Calculated properties

When barium-doped Hf0.5Zr0.5O2 in the polar Pca2_1 phase, Ba on 3.12% of cation sites with compensating V_O on 1.56% of O sites (Zr16Hf15BaO63 SQS (one configuration), (001) film strained biaxially by -1%, collective polarization reversal with role reversal of polar and spacer layers) is calculated with PBEsol (remark: not checked against measurements), the polarisation switching barrier is 68.0 meV per formula unit, the ΔE between final and initial polarization states, E_final − E_initial, with dopants kept on their original sites is 30.8 meV per formula unit and the half the switched polarization along c is 52.5 μC/cm2. We ran harmonic transition-state theory on optB88-vdW//rev-vdW-DF2 on *SiH3CH3 decomposition to *CH3 + *SiH3 over the Si-terminated (111) facet of NiSi2 already covered by 15.6 Ni adatoms per nm² (1.15 nm² of surface per periodic cell) (remark: the same calculation in rev-vdW-DF2 missed its lab check on clean surfaces' barriers) and found that its log10 k_f(200 °C) in s⁻¹ is 3.7, its log10 k_f(300 °C) in s⁻¹ is 5.2, its log10 k_f(400 °C) in s⁻¹ is 6.3, its base-10 logarithm of the per-site reverse rate constant in s⁻¹ at 300 °C and unit coverages is 8.1 and its common logarithm of the reaction probability per molecule striking the surface from the gas at 300 °C is 0.0. When gaseous AlH(SiMe3) (name: hydrido(trimethylsilyl)aluminium) is calculated with binary-encounter-Bethe (BEB) theory on G0W0 levels//ωB97X-D3(BJ) (remark: not checked against measurements), the total EI cross section (50 eV) is 17.8 Å², the total EI cross section (70 eV) is 17.9 Å², the total EI cross section (100 eV) is 16.7 Å², the total EI cross section (200 eV) is 12.4 Å², the total EI cross section (500 eV) is 6.97 Å² and the total EI cross section (1000 eV) is 4.14 Å². When a hydroxyl's O at an O vacancy holding two H (charge +2) in amorphous Ga-Zn mixed oxide with a molar Ga-to-Zn ratio of 2:1 is calculated with LAK on r2SCAN geometries (remark: such values missed their lab check; a learned potential made the glass; some sites include a lasting rearrangement of the glass), the mean absolute nuclear quadrupole coupling constant C_Q of oxygen-17 across 8 sites is 6.09 MHz, the smallest magnitude of C_Q = e²qQ/h for ¹⁷O among 8 sites is 4.40 MHz, the max abs(C_Q) of ¹⁷O over 8 sites is 7.61 MHz and the 1σ dispersion in the magnitude of C_Q (e²qQ/h) for ¹⁷O over 8 sites is 1.00 MHz. When the point defect Hf_Bi in rhombohedral bismuth triselenide is calculated with r2SCAN+rVV10 with HSE06 band edges (remark: a further charge may be stable; this method missed its lab check), the highest stable defect charge state is 1 e and the minimum stable charge q_min is 0.00 e. We ran TASK on r2SCAN geometries on bulk GaSb (F-43m) in which Se substitutes for 6.25% of the Sb (N_Se = 1.1×10²¹ cm⁻³) (periodic impurity array (q = 0), undoped r2SCAN+rVV10 latt. params., w/o SOC) (remark: not checked against measurements; the band is ill-defined at some k-points; the mass is rough, as the band is strongly mixed) and found that its doped-to-undoped band velocity ratio at the Fermi surface, corrected for supercell band folding is 0.93. When Ag atom adsorbed on the surface of a freestanding 1T-HfS2 monolayer is calculated with rev-vdW-DF2, the equilibrium charge state at midgap is 1 e. We ran RPBE on a single Au adatom at a B step (with a triangular microfacet) of Al(111) (remark: the same calculation in r2SCAN+rVV10 missed its lab check on metal adatoms) and found that its adsorption energy at the step foot, relative to the free atom (negative = bound) is -3.409 eV.